Simulation summary

Task: estimate the r2SCAN+rVV10 result for the reaction Y-O-H* + TiCl4 → Y-O-TiCl3* + HCl (next cycle's ligand exchange; following O-H* + YCp3 → O-Y(C5H5)2* + CpH and then O-Y(C5H5)2* + H2O → O-Y(C5H5)(OH)* + CpH and then O-Y(C5H5)(OH)* + H2O → O-Y(OH)2* + CpH; the grafted Y is bonded to three O and one OH of the surface) on α-cristobalite SiO2(101) slab with 4.9 single Si–OH groups per square nanometer of surface (1.63 nm² cell) (remark: a surface group had already gained or lost an atom, unlike in the equation; the starting fragment isn't quite the equation's).
Answer: final-state Ti–O bond length (new bond) 1.66 Å